At the r²SCAN level, orthorhombic perovskite samarium scandate shows a rigidity modulus of 89.4 GPa, a Young's modulus of 230 GPa, a transverse contraction ratio of 0.28, a calculated density of 6.37 g/cm³, a bulk modulus of elasticity of 176 GPa and an A^U of 0.08.